Computed values

At the transition-state theory on rev-vdW-DF2//r²SCAN+rVV10 level, the reaction [C2H3O2]* + Ru(EtCp)(dmpd) → dmpd* + [C2H3O2]Ru(EtCp)* (Ru(EtCp)(dmpd) = (2,4-dimethylpentadienyl)(ethylcyclopentadienyl)ruthenium) at a full inhibitor layer of acetic acid (bound by AcOH + OH* → C2H3O2* + H2O; 3.4 per nm²) on a-SiO₂ with an OH site density of 4.1 sites/nm² (10 Pa gas pressure, 1.45 nm² cell) (remark: not checked against measurements; a higher saddle may lie on the way; crowded by its periodic images; from a constrained structure, not a true saddle; one patch of a glass that a learned potential made; the slab has a lower form; with estimated vibrations) shows a log10 of the net rate per site in s⁻¹, ignoring competing reactions (150 °C) of -31.0, a log10 of the net rate per site in s⁻¹, ignoring competing reactions (250 °C) of -25.4 and a log10 of the net rate per site in s⁻¹, ignoring competing reactions (350 °C) of -21.6. According to transition-state theory on rev-vdW-DF2//r²SCAN+rVV10, the reaction [CH2O]* + HfCl4 → Cl* + [CH2O]HfCl3* at a full inhibitor layer of trimethoxy(propyl)silane (bound by Si(nPr)(OMe)3 → SiC5H13O2* + CH2O* + ½ H2; 2.0 per nm²) on clean Mo(110) surface (10 Pa gas pressure, 1.54 nm² cell) (remark: not checked against measurements; the product can fall back, so it assumes a further step that takes 1 s; with estimated vibrations) has a log10 of the net rate per site in s⁻¹, ignoring competing reactions (150 °C) of -7.4, a log10 of the net rate per site in s⁻¹, ignoring competing reactions (250 °C) of -7.7 and a log10 of the net rate per site in s⁻¹, ignoring competing reactions (350 °C) of -8.6. At the transition-state theory on rev-vdW-DF2//r²SCAN+rVV10 level, the reaction CH3O3S* + H* → MeSO3H at a full inhibitor layer of methanesulfonic acid (bound by MeSO3H + NH2* → CH3SO3* + NH3; 3.4 per nm²) on amorphous Si3N4 with 4.3 NH2 and 4.3 NH per nm² (1.16 nm² cell) (remark: r2SCAN+rVV10 missed its lab check on layers' densities and losses; a lower path may exist; its edge-sharing tetrahedra may be unusually reactive; one patch of a glass that a learned potential made; the loss may only thin the layer; the slab has a lower form) shows a log10 of the net rate per site in s⁻¹, ignoring competing reactions (150 °C) of -28.3, a log10 of the net rate per site in s⁻¹, ignoring competing reactions (250 °C) of -19.4, a log10 of the net rate per site in s⁻¹, ignoring competing reactions (350 °C) of -13.4 and a log10 of the net rate per site in s⁻¹, ignoring competing reactions (450 °C) of -9.1. According to transition-state theory on HSE06-D3(BJ)//r²SCAN+rVV10, the reaction Mo(MeCp)(CO)2(NO) → Mo(MeCp)(CO)(NO)* + CO (Mo(MeCp)(CO)2(NO) = dicarbonyl(methylcyclopentadienyl)(nitrosyl)molybdenum) on a-Al₂O₃ with an OH site density of 7.2 sites/nm² (10 Pa gas pressure, 1.11 nm² cell) (remark: r2SCAN+rVV10 missed its lab check on sticking probabilities; one patch of a glass that a learned potential made; the slab has a lower form) has a log10 of the net rate per site in s⁻¹, ignoring competing reactions (150 °C) of -5.0, a log10 of the net rate per site in s⁻¹, ignoring competing reactions (250 °C) of -4.5, a log10 of the net rate per site in s⁻¹, ignoring competing reactions (350 °C) of -4.2 and a log10 of the net rate per site in s⁻¹, ignoring competing reactions (450 °C) of -3.9. At the transition-state theory on optB88-vdW//r²SCAN+rVV10 level, the reaction Hf(NMe2)4 → C8H23HfN4* + H* (by C-H scission; Hf(NMe2)4 = tetrakis(dimethylamido)hafnium) at a full inhibitor layer of thiophene (bound by thiophene → C4H4S*; 2.5 per nm²) on clean Ru(0001) surface (10 Pa gas pressure, 1.57 nm² cell) (remark: not checked against measurements; assumes that the H is carried off; with estimated vibrations) shows a log10 of the net rate per site in s⁻¹, ignoring competing reactions (150 °C) of 0.9, a log10 of the net rate per site in s⁻¹, ignoring competing reactions (250 °C) of -0.6 and a log10 of the net rate per site in s⁻¹, ignoring competing reactions (350 °C) of -1.5. According to transition-state theory on ωB97M-V//r²SCAN+rVV10, the reaction O-H* + Hf(NEtMe)4 → O-Hf(NEtMe)3* + HNEtMe (Hf(NEtMe)4 = tetrakis(ethylmethylamido)hafnium) at a full inhibitor layer of (dimethylamino)trimethylsilane (bound by SiMe3(NMe2) + H* → SiC3H9* + C2H7N; 2.5 per nm²), less one molecule per cell, on a-HfO₂ with an OH site density of 6.7 sites/nm² (10 Pa gas pressure, 1.19 nm² cell) (remark: not checked against measurements; crowded by its periodic images; one patch of a glass that a learned potential made; the top may be a constrained point on the way into the layer; with estimated vibrations) has a log10 of the net rate per site in s⁻¹, ignoring competing reactions (150 °C) of 1.6, a log10 of the net rate per site in s⁻¹, ignoring competing reactions (250 °C) of -0.4 and a log10 of the net rate per site in s⁻¹, ignoring competing reactions (350 °C) of -1.7. At the transition-state theory on optB88-vdW//r²SCAN+rVV10 level, the reaction [C4H10N]* + MoCl5 → Cl* + [C4H10N]MoCl4 at a full inhibitor layer of butylamine (bound by BuNH2 → C4H10N* + ½ H2; 6.1 per nm²) on clean W(110) surface (10 Pa gas pressure, 1.48 nm² cell) (remark: not checked against measurements; each molecule is taken to wait as the bound ion; from a constrained structure, not a true saddle; other bonds change too; the adsorbed precursor is ionized, so this holds only at about one per cell; the top may be a constrained point on the way into the layer; with estimated vibrations) shows a log10 of the net rate per site in s⁻¹, ignoring competing reactions (250 °C) of -7.4, a log10 of the net rate per site in s⁻¹, ignoring competing reactions (400 °C) of -5.4 and a log10 of the net rate per site in s⁻¹, ignoring competing reactions (550 °C) of -4.5.